DFT results

[r2SCAN meta-GGA] Y2MnPt7P3 in I-4m2: 3p orbital population per P atom (occupied states) = 3.7, band center ε_3p − EF of occupied P states = -5.52 eV